First-principles data

| Compound | Symmetry | System | Theory | Result |
|---|---|---|---|---|
| gadolinium oxyselenide (Gd2O2Se) | P-3m1 | - | DFT-PBEsol | net magnetization 2.80 Bohr magnetons per atom |
| HZO (HfZrO4) | Pc | (010) surface plane, 15.9 Å thick layer | DFT-PBE | valence band maximum below the vacuum level 7.22 eV |
| Si3C2Sn | Cmc21 | - | MACE-MPA-0 (machine-learned potential) | Hill shear modulus 50.22 GPa; Young's modulus (Voigt–Reuss–Hill average) 132.8 GPa; highest phonon frequency at q = 0 for the cell used in the calculation 606.7 cm⁻¹; VRH Poisson's ratio 0.322; longitudinal wave velocity of the polycrystalline aggregate 6.676 km/s; shear sound speed (polycrystalline) 3.418 km/s |
| bismuth selenoiodide (BiSeI) | Pnma | I-site S (SI), substitution level 1/8 | DFT (LDA) | net spin magnetization integrated over the cell 0.996 μ_B; largest atomic spin magnetic moment 0.548 μ_B |
| tantalum niobium oxide (TaNb3O10) | Pm | - | DFT-PBE | electron band mass 1.17 mₑ |
| 6R-TaS2 | R3m | sheet, 3 layers | DFT-PBEsol | DOS within ~0.2 eV of E_F 0.541 states/eV per atom |
| boron phosphide (BP) | - | (110)-oriented film, ~10 Å thick | LAK | computed direct gap E_g,dir 1.974 eV |
| ScNbSi | Fmmm | - | PET-OMAD-S (machine-learned potential) | enthalpy of formation -0.69 eV/atom |